First-principles data

trigonal Cr₃Mo₅N₈ (#156), S incorporated on the N sublattice (S_N) (site 7 of 8), 12.5% S doping | MS-B86bl | near-Fermi-level density of states (DOS, window half-width ≈ 0.4 eV) 0.588 states/eV per atom
CsCl-type CoTi | PBEsol | near-Fermi-level density of states (DOS, window half-width ≈ 0.4 eV) 1.130 states/eV per atom | DOS spin polarization near EF 13.30 % | maximum local spin moment 0.785 μB
tetragonal Al₄GaAu₃La₂ (#115), neutral Al antisite on the La site (Al_La), 30-atom host supercell | PBEsol | near-Fermi-level density of states (DOS, window half-width ≈ 0.4 eV) 0.445 states/eV per atom
CaScS2 (R-3m), neutral Ca vacancy, 28-atom cell | TASK | near-Fermi-level density of states (DOS, window half-width ≈ 0.4 eV) 0.388 states/eV per atom
orthorhombic In₃CuAu₁₂ (#38), neutral missing Au atom (v_Au) (site 1 of 7), 32-atom host supercell | HISS | near-Fermi-level density of states (DOS, window half-width ≈ 0.4 eV) 0.252 states/eV per atom
trigonal Fe₂RuSr₃O₉ (#164), Mn incorporated on the Fe sublattice (Mn_Fe), substitution level 1/6 | r²SCAN | near-Fermi-level density of states (DOS, window half-width ≈ 0.4 eV) 0.155 states/eV per atom | DOS spin polarization near EF 8.28 % | total spin magnetic moment of the cell 33.87 μB | maximum local spin moment 3.642 μB
tetragonal PtTi₁₀Sb₅ (#97), neutral missing Ti atom (v_Ti) (6-fold site), 32-atom host supercell | HSEsol | near-Fermi-level density of states (DOS, window half-width ≈ 0.4 eV) 0.588 states/eV per atom
YTaCo4B4 (P4/mmm), neutral B vacancy (5-fold site), 40-atom cell | PBEsol | near-Fermi-level density of states (DOS, window half-width ≈ 0.4 eV) 0.620 states/eV per atom
alpha-Sn | SOGGA | near-Fermi-level density of states (DOS, window half-width ≈ 0.4 eV) 0.086 states/eV per atom
MgSc2Zn (P4/mmm), neutral Sc-on-Mg antisite, 32-atom cell | r²SCAN | near-Fermi-level density of states (DOS, window half-width ≈ 0.4 eV) 0.966 states/eV per atom
monoclinic Ni₂CoWMoSi₄ (#8) | HSE06 | near-Fermi-level density of states (DOS, window half-width ≈ 0.4 eV) 0.331 states/eV per atom | mixing energy relative to W₂CoNi₂Si₄ and Mo₂CoNi₂Si₄ in the Imm2 structure 0.978 meV/atom
tetragonal Al₅FeSc (#123) | LDA (remark: doubtful: the average over energy may be far from the value at the Fermi level itself, and can even change the other way) | near-Fermi-level density of states (DOS, window half-width ≈ 0.4 eV) 0.440 states/eV per atom